Calculated properties

| Compound | Space group | Case | Theory | E_vac − EF [eV] |
|---|---|---|---|---|
| (10-11) Pt4Ag surface | No. 166 | 4.8 Å film | PBEsol | 5.7 |
| (001) AuSn2 surface | No. 15 | 4.3 Å film | HSE06 | 4.2 |
| MgScZr2 | - | (110) thin film, about 9 Å thick, with Cd for the outermost Mg | v2-sregTM | 3.6 |
| (101) Ti2Ni2Ga surface | No. 127 | 9.6 Å film | r2SCAN+rVV10 | 3.7 |